Simulation summary

With DFT-PBEsol, we obtain for TiNi5 [F-43m] (on the lattice of ZrNi5) a density of states within about 0.2 eV of the Fermi energy of 1.185 states/eV per atom.
Calculations on ReMoO6 [P4/mmm, #123] with MS2 yield a density of states within about 0.2 eV of the Fermi energy of 0.159 states/eV per atom.
Calculations on CoCu [P-6m2] with DFT-PBEsol yield a density of states within about 0.2 eV of the Fermi energy of 1.052 states/eV per atom, an avg. Fermi velocity v_F of 3.036 10⁵ m/s, a spin polarization near E_F of -66.78 % and a highest spin magnetic moment among all atomic sites of 1.532 μB.
With PW91, we obtain for HfNi2Si2 [I4/mmm, #139] a density of states within about 0.2 eV of the Fermi energy of 0.520 states/eV per atom.